DFT results

Formula; Space group; System; Functional; Remark; Result
trigonal TiSSe; P-3m1, No. 164; -; DFT (LDA); -; electronic DOS g(EF) 0.336 states/eV per atom
InGaNAs; P3m1; +2.4% uniaxial strain along [1-100]; DFT-PBEsol; -; "electronic DOS g(EF) 0.363 states/eV per atom; total energy per atom referenced to zero strain 1.818 meV/atom; tension-positive uniaxial stress 1.008 GPa"
Fe3NiN; Pm-3m; -; DFT-PBE; -; "electronic DOS g(EF) 1.008 states/eV per atom; spin polarization around the Fermi energy -42.64 %; max. atomic spin moment ms 2.246 Bohr magnetons"
Ti2Se3Te; P3m1; on the lattice of Mo2Se3Te; PBE+rVV10L; -; electronic DOS g(EF) 0.664 states/eV per atom
alpha-ditantalum carbide; -; -; DFT-PBE; -; "electronic DOS g(EF) 0.233 states/eV per atom; average vF 4.290 10⁵ m/s"
AgDyO2; I41/amd; -; DFT-r2SCAN; -; "electronic DOS g(EF) 1.242 states/eV per atom; spin polarization around the Fermi energy -99.04 %; max. atomic spin moment ms 4.870 Bohr magnetons"
rhombohedral CoIr3Sn4; R3, No. 146; constrained to the CoNi3Sn4 lattice; RPBE; -; electronic DOS g(EF) 0.171 states/eV per atom
tetragonal HfNbNi2; P4/mmm, No. 123; 9 GPa; DFT (LDA); -; electronic DOS g(EF) 1.002 states/eV per atom
rhombohedral NaVSe2; R-3m, No. 166; -; DFT-PBE; -; "electronic DOS g(EF) 1.559 states/eV per atom; average vF 0.994 10⁵ m/s; spin polarization around the Fermi energy 100 %; max. atomic spin moment ms 1.853 Bohr magnetons"
orthorhombic WMoO4; Cmmm, No. 65; -; PW91; -; electronic DOS g(EF) 0.301 states/eV per atom
tetragonal TaSiC2; P-4m2, No. 115; -; DFT (LDA); -; "electronic DOS g(EF) 0.512 states/eV per atom; average vF 4.060 10⁵ m/s"
hcp Ru; P63/mmc; -; DFT-r2SCAN; doubtful; electronic DOS g(EF) 0.772 states/eV per atom
orthorhombic Li2In3Sn2Pb; Pmmm, No. 47; -; DFT-PBE; -; electronic DOS g(EF) 0.452 states/eV per atom
orthorhombic ZrTiSi2; Pmc21, No. 26; -; DFT-PBE; doubtful; electronic DOS g(EF) 0.275 states/eV per atom
trigonal PtSeTe; P3m1, No. 156; 1 GPa; PBE+D3(BJ); -; electronic DOS g(EF) 0.355 states/eV per atom
hexagonal Mn3Pt; P63/mmc, No. 194; +1.5% [1-100] uniaxial strain; DFT (LDA); doubtful; electronic DOS g(EF) 0.490 states/eV per atom
hexagonal CoNiSi; P63/mmc, No. 194; constrained to the PdNiSi lattice; DFT-PBEsol; -; "electronic DOS g(EF) 0.711 states/eV per atom; spin polarization around the Fermi energy -28.63 %; max. atomic spin moment ms 0.357 Bohr magnetons"
Cs2CrCl4; I4/mmm; -; DFT-PBEsol; -; "electronic DOS g(EF) 0.122 states/eV per atom; spin polarization around the Fermi energy 100 %; max. atomic spin moment ms 3.627 Bohr magnetons"
cubic Sn4Ge3C; P-43m, No. 215; -; DFT (LDA); -; electronic DOS g(EF) 0.093 states/eV per atom
tetragonal Mn4Co4CN; P4/mmm, No. 123; 1.5 GPa; DFT (LDA); -; "electronic DOS g(EF) 1.234 states/eV per atom; spin polarization around the Fermi energy -20.39 %; max. atomic spin moment ms 1.291 Bohr magnetons"
C54 titanium disilicide; -; (010) in-plane biaxial strain of -2.4%; DFT (LDA); -; electronic DOS g(EF) 0.374 states/eV per atom
B2 NiMn; -; 8 GPa; revPBE; -; "electronic DOS g(EF) 0.784 states/eV per atom; average vF 3.506 10⁵ m/s; spin polarization around the Fermi energy -70.36 %; max. atomic spin moment ms 3.337 Bohr magnetons"
tetragonal MnCo; P4/mmm, No. 123; (110) in-plane biaxial strain of -2%; WC; -; "electronic DOS g(EF) 1.057 states/eV per atom; average vF 3.698 10⁵ m/s; spin polarization around the Fermi energy 34.42 %; max. atomic spin moment ms 0.809 Bohr magnetons"
tetragonal SrTi3O6; P4/mmm, No. 123; -; r²SCAN+rVV10; -; "electronic DOS g(EF) 0.149 states/eV per atom; spin polarization around the Fermi energy 79.30 %; max. atomic spin moment ms 1.609 Bohr magnetons"